Simulation summary

| Crystal | Space group | Method | Result |
|---|---|---|---|
| Rb3TiCl4F2 | I4/mmm | r2SCAN+U+rVV10 | mean Bader basin volume (Rb) 29.2 Å³; mean Bader basin volume (Ti) 8.9 Å³; mean Bader basin volume (Cl) 35.2 Å³; mean Bader basin volume (F) 18.7 Å³ |
| Ca₂Cu₃PdSb₄ | P4̄m2, #115 | DFT-r2SCAN | energy of formation -0.50 eV per atom |
| Li3Sc3USe8 | R-3m | DFT-r2SCAN | nearest neighbours (Sc–Se) 2.72 Å; nearest neighbours (Li–Se) 2.81 Å; nearest neighbours (U–Se) 2.82 Å |
| CaCe₂Cs₂S₆ | C2/m, #12 | DFT-HSE06 | calculated band gap 2.47 eV |